optB86b-vdW predicts that Al6NiCoRu4 (Cmmm, orthorhombic) (+2% (001) biaxial strain) (remark: doubtful) has a N(E) within ~0.4 eV of EF of 0.535 states/eV per atom, a spin polarisation near the Fermi level of -4.64 % and a highest spin moment of any atom of 0.190 Bohr magnetons. DFT (PBEsol) predicts that ordered Zr0.125Ti0.875N (P2/m, monoclinic) has a N(E) within ~0.4 eV of EF of 0.396 states/eV per atom. DFT (PBEsol) predicts that VTaN2 (P-6, hexagonal) (remark: doubtful) has a N(E) within ~0.4 eV of EF of 0.238 states/eV per atom. DFT (PBE) predicts that Zr4Al3C6 (P63/mmc) has a N(E) within ~0.4 eV of EF of 0.096 states/eV per atom. AM05 gives Hf3Mg2Ba3Sb10 (Amm2, orthorhombic) a N(E) within ~0.4 eV of EF of 0.557 states/eV per atom. DFT (r2SCAN) gives NbSeS (P-6m2, hexagonal) (remark: doubtful) a N(E) within ~0.4 eV of EF of 0.666 states/eV per atom. DFT (PBE) gives Os2Hg2O7 (Fd-3m) a N(E) within ~0.4 eV of EF of 0.560 states/eV per atom. rVV10 predicts that Ni11Ge2Te4 (P4mm) (-1% biaxial strain in the (001) plane) has a N(E) within ~0.4 eV of EF of 0.711 states/eV per atom, an energy relative to the unstrained structure of 0.880 meV per atom and a ⟨σ∥⟩ (tension positive) of -1.018 GPa.